Calculated properties

formula & system & functional & remark & surface-normal component of the infrared intensity per cell [km/mol] \\
\hline
α-cristobalite SiO2(101) with a single-silanol density of 4.9 nm⁻² & band of the O-H stretch of OH bonded to Hf (one mode per cell) at the reacting site after the step O-HfI3* + H2O → O-HfI2(OH)* + HI (earlier: HfI4 binds at O-H and loses I as HI), in-plane cell area of 1.6 nm² & r2SCAN+rVV10 & not checked against measurements; the product may have lower forms & 16 \\